First-principles data

DFT-PBE gives rhombohedral Ga4AlN5 (space group R3m) a conduction-band effective mass of 0.17 mₑ.
PBE+D3(BJ) gives monoclinic InSe a conduction-band effective mass of 0.20 mₑ. In experiments on InSe (phase not stated), the electron mass is 0.143 m_e.
DFT-r2SCAN gives a 2D slab of Mo2S3Se (uniaxially strained by +1.5% along a shortest lattice vector) a conduction-band effective mass of 0.44 mₑ.
rev-vdW-DF2 gives YAl5N6 (space group C2/m) a conduction-band effective mass of 0.38 mₑ.
DFT-r2SCAN predicts that tetragonal WO3 (space group P-421m) (remark: doubtful) has a conduction-band effective mass of 0.38 mₑ. Experimentally, WO3 (P21/c) has an electron mass of 0.9 m_e (298 K, approximate value).
GFN1-xTB (tight binding) predicts that hexagonal WMoS2Se2 (space group P-6m2) (remark: doubtful: it relaxed to a cell whose proportions differ from the given one's by over 8%) has a conduction-band effective mass of 0.59 mₑ.
DFT-PBE predicts that cubic perovskite CaHfO3 (space group Pm-3m) has a conduction-band effective mass of 0.52 mₑ.
DFT (LDA) gives Sn5Ge3O8 (space group Cm) a conduction-band effective mass of 0.40 mₑ.
WC gives cubic perovskite CaSnO3 a conduction-band effective mass of 0.22 mₑ.
PBE+D3(BJ)+SOC gives a 2D slab of InS (uniaxial strain of +2.4% parallel to the shortest primitive vector, no Poisson relaxation) a conduction-band effective mass of 0.24 mₑ.
PBE+D3(BJ) predicts that Al4AsSb3 (space group I-42m) (+2.4% biaxial strain in the (001) plane) has a conduction-band effective mass of 0.16 mₑ.
DFT (LDA) gives antifluorite Rb2Se a conduction-band effective mass of 0.29 mₑ.